Task: estimate the DFT (PBEsol) result for Na5Cl3Br2 [Immm] (on the lattice of Ag5Cl3Br2).
Answer: hole mass (harmonic mean over directions) 1.144 m_e